Calculated properties

RhAs [Pnma]
functional: GGA-PBE
density: 9.27 g/cm³
energy above competing phases: 6 meV/atom
cohesive energy: 4.82 eV/atom
states at Fermi level: 0.51 per eV per atom
expt.: density = 9.72 g/cm³ (cherepanovite)

BaYb2F8 [C2/m]
functional: GGA-PBE
energy of formation: -3.7 eV per atom

orthoferrite FeYO₃
functional: a study of an altermagnet's splitting in HSE06 (with r2SCAN+U's k-mesh correction)
remark: from a coarse k-mesh
mean altermagnetic splitting in HSE06: 0.017 eV

WNbLiO₆ [P4̄2₁m]
functional: r²SCAN
density: 6.20 g/cm³
energy above competing phases: -1 meV/atom
cohesive energy: 6.25 eV/atom

AuNi₄Lu [F4̄3m]
functional: r²SCAN
volume: 13 Å³ per atom

AlGa₂Ru₂Co [P4/mmm]
functional: r²SCAN
net moment: 0.0 μB per atom

NbAgO₃ [R3], spin-restricted
functional: r²SCAN
energy of formation: -2.1 eV per atom

ReTl₂Br₆ [Fm3̄m]
functional: r²SCAN
largest atomic moment: 1.95 μB
magnetisation: 0.00 T
lead of parallel spins over the best other order: -19 meV per magnetic atom